[r2SCAN+rVV10] Ce2H2IBr3 in P3m1, No. 156: field gradient Vzz (I) = 7.85 ×10²¹ V/m², field gradient's asymmetry (I) = 0.07, quadrupole coupling size (I) = 131 MHz, highest NQR line (I) = 39.1 MHz
[r²SCAN] BaPuN2 in P63/mmc, No. 194: field gradient Vzz (Ba) = -28.6 ×10²¹ V/m², field gradient's asymmetry (Ba) = 0.00, quadrupole coupling size (Ba) = 163 MHz, highest NQR line (Ba) = 81.7 MHz, field gradient Vzz (N) = 1.34 ×10²¹ V/m², field gradient's asymmetry (N) = 0.00
[r²SCAN] BiIrO4 in C2/c, No. 15: field gradient Vzz (Bi) = -42.8 ×10²¹ V/m², field gradient's asymmetry (Bi) = 0.43, quadrupole coupling size (Bi) = 437 MHz, highest NQR line (Bi) = 71.7 MHz
[r²SCAN] Na6ZnS4 in P63mc: field gradient Vzz (Zn) = 0.32 ×10²¹ V/m², field gradient's asymmetry (Zn) = 0.00, quadrupole coupling size (Zn) = 0.951 MHz, highest NQR line (Zn) = 0.285 MHz
[r²SCAN] Zr4IrPd in P4/mcc, No. 124: field gradient Vzz (Zr) = 8.67 ×10²¹ V/m², field gradient's asymmetry (Zr) = 0.77, quadrupole coupling size (Zr) = 36.9 MHz, highest NQR line (Zr) = 10.1 MHz, field gradient Vzz (Pd) = -4.91 ×10²¹ V/m², field gradient's asymmetry (Pd) = 0.00
[r2SCAN+U] Na2NiCl2F2 in C2/m, No. 12: field gradient Vzz (F) = 7.18 ×10²¹ V/m², field gradient's asymmetry (F) = 0.05
[r²SCAN] FeAlSi in I4mm, No. 107: field gradient Vzz (Si) = -0.69 ×10²¹ V/m², field gradient's asymmetry (Si) = 0.00
[r²SCAN] RaPtH6 in R-3m: field gradient Vzz (Ra) = 8.33 ×10²¹ V/m², field gradient's asymmetry (Ra) = 0.00, field gradient Vzz (H) = 1.30 ×10²¹ V/m², field gradient's asymmetry (H) = 0.13, quadrupole coupling size (H) = 0.090 MHz, highest NQR line (H) = 0.071 MHz
[r²SCAN] Ba6PdAs in P-31c, No. 163: field gradient Vzz (Ba) = -13.9 ×10²¹ V/m², field gradient's asymmetry (Ba) = 0.19, quadrupole coupling size (Ba) = 79.4 MHz, highest NQR line (Ba) = 39.9 MHz, field gradient Vzz (As) = -0.76 ×10²¹ V/m², field gradient's asymmetry (As) = 0.00
[r²SCAN] LaVNiP2 in I-4m2, No. 119: field gradient Vzz (La) = -3.21 ×10²¹ V/m², field gradient's asymmetry (La) = 0.00, quadrupole coupling size (La) = 16.0 MHz, highest NQR line (La) = 3.42 MHz, field gradient Vzz (V) = 0.87 ×10²¹ V/m², field gradient's asymmetry (V) = 0.00
[r²SCAN] Nb5Se4 in I4/m, No. 87: field gradient Vzz (Se) = 4.96 ×10²¹ V/m², field gradient's asymmetry (Se) = 0.43
[r²SCAN] Mg2TiPt9 in P4/mmm, No. 123: field gradient Vzz (Mg) = 0.13 ×10²¹ V/m², field gradient's asymmetry (Mg) = 0.00, quadrupole coupling size (Mg) = 0.646 MHz, highest NQR line (Mg) = 0.194 MHz, field gradient Vzz (Ti) = -0.35 ×10²¹ V/m², field gradient's asymmetry (Ti) = 0.00
[r2SCAN+rVV10] KAg2Zn2Cl7 in R32, No. 155: field gradient Vzz (Zn) = 1.84 ×10²¹ V/m², field gradient's asymmetry (Zn) = 0.00, quadrupole coupling size (Zn) = 5.42 MHz, highest NQR line (Zn) = 1.62 MHz
[r²SCAN] Ca2Cu3Ge in P63/mmc, No. 194: field gradient Vzz (Ca) = -0.29 ×10²¹ V/m², field gradient's asymmetry (Ca) = 0.00, quadrupole coupling size (Ca) = 0.287 MHz, highest NQR line (Ca) = 0.062 MHz, field gradient Vzz (Cu) = -2.85 ×10²¹ V/m², field gradient's asymmetry (Cu) = 0.67
[r2SCAN+rVV10] Ra2ZnSb2 in Ibam, No. 72: field gradient Vzz (Sb) = -14.2 ×10²¹ V/m², field gradient's asymmetry (Sb) = 0.09, quadrupole coupling size (Sb) = 186 MHz, highest NQR line (Sb) = 55.8 MHz
[r²SCAN] ordered Cr2Se1.5S1.5 in R3, No. 146: field gradient Vzz (Se) = 7.47 ×10²¹ V/m², field gradient's asymmetry (Se) = 0.36, field gradient Vzz (S) = 3.70 ×10²¹ V/m², field gradient's asymmetry (S) = 0.24, quadrupole coupling size (S) = 6.21 MHz, highest NQR line (S) = 3.14 MHz
[r2SCAN+rVV10] NdSbTe in P4/nmm, No. 129: field gradient Vzz (Sb) = -44.7 ×10²¹ V/m², field gradient's asymmetry (Sb) = 0.00, quadrupole coupling size (Sb) = 587 MHz, highest NQR line (Sb) = 176 MHz
[r²SCAN] V2Pd5Au in Pbam, No. 55: field gradient Vzz (V) = 1.45 ×10²¹ V/m², field gradient's asymmetry (V) = 0.35, quadrupole coupling size (V) = 1.83 MHz, highest NQR line (V) = 0.387 MHz
[r2SCAN+rVV10] Ba2Pt in R-3m, No. 166: field gradient Vzz (Ba) = 0.46 ×10²¹ V/m², field gradient's asymmetry (Ba) = 0.00, quadrupole coupling size (Ba) = 2.65 MHz, highest NQR line (Ba) = 1.33 MHz
[r²SCAN] W8Cr in I4/mmm: field gradient Vzz (Cr) = 0.77 ×10²¹ V/m², field gradient's asymmetry (Cr) = 0.00, quadrupole coupling size (Cr) = 2.78 MHz, highest NQR line (Cr) = 1.39 MHz
[r²SCAN] SmGdV2O8 in I-4m2, No. 119: field gradient Vzz (Gd) = 4.83 ×10²¹ V/m², field gradient's asymmetry (Gd) = 0.00, quadrupole coupling size (Gd) = 148 MHz, highest NQR line (Gd) = 74.2 MHz
[r²SCAN] BaZnGa2Si in Imm2, No. 44: field gradient Vzz (Ba) = 5.15 ×10²¹ V/m², field gradient's asymmetry (Ba) = 0.21, quadrupole coupling size (Ba) = 29.4 MHz, highest NQR line (Ba) = 14.8 MHz, field gradient Vzz (Zn) = -2.93 ×10²¹ V/m², field gradient's asymmetry (Zn) = 0.12
[r²SCAN] Hg2CdO2(SO4) in P-1, No. 2: field gradient Vzz (Cd) = -4.60 ×10²¹ V/m², field gradient's asymmetry (Cd) = 0.80, field gradient Vzz (S) = -1.14 ×10²¹ V/m², field gradient's asymmetry (S) = 0.36, quadrupole coupling size (S) = 1.92 MHz, highest NQR line (S) = 0.978 MHz
[r²SCAN] Eu(TeO3)Cl in Pnma: field gradient Vzz (Te) = -45.5 ×10²¹ V/m², field gradient's asymmetry (Te) = 0.25, field gradient Vzz (Cl) = 4.04 ×10²¹ V/m², field gradient's asymmetry (Cl) = 0.30, quadrupole coupling size (Cl) = 7.98 MHz, highest NQR line (Cl) = 4.05 MHz